Simulation summary

[BEEF-vdW] Hf2WPd (space group P4/mmm), +1.5% uniaxial strain along [110]: average volume per atom = 18.6 Å3/atom
[HSE06+D3] GaSeI (space group C2/m, #12): average volume per atom = 33.6 Å3/atom
[PET-OMAD-S (machine-learned potential)] Au3Sn (space group Pmmn, #59): average volume per atom = 18.4 Å3/atom
[GGA-PBEsol] Ta2Pd (space group I4/mmm, #139): average volume per atom = 16.5 Å3/atom